Calculated properties

formula	space group	system	functional	remark	result	measured
Ba3STeSe	P2/c	2 + 2 superlattice	DFT (r2SCAN)	-	ΔE$_f$ -2.3 eV/atom	-
Ga$_2$SbAs	P3m1	(1,1) superlattice	PBEsol+D3(BJ)	-	theoretical band gap 0.0 eV	GaAs0.5Sb0.5 (alloy, F-43m): band gap = 0.81 eV
Ag$_2$Sb$_2$TeSe	Pmc2$_1$	(1,1) superlattice	LAK	doubtful: it includes the strain energy of another functional's geometry	ΔE$_f$ -0.1 eV/atom	-
HfLi$_2$AgAuHg	Pc	(2,2) superlattice	HISS	-	density of states within about 0.4 eV of the Fermi energy 0.295 states/eV per atom	-
Sr$_3$Pb$_3$N$_2$Bi$_2$	P-6m2	(1,1) superlattice	DFT-PBEsol	-	theoretical band gap 0.0 eV	-
Ba2Co3Rh3Pb4	P6/mmm	1 + 1 superlattice	PET-OMat-S (machine-learned potential)	-	average volume per atom 22 Å3/atom	-
Hg4SrBiAs	R3m	1 + 1 superlattice	DFT-PBEsol	-	ΔE$_f$ -0.2 eV/atom	-
SrCaF$_4$	P4/mmm	(1,1) superlattice	DFT-PBEsol	-	average volume per atom 15 Å3/atom	-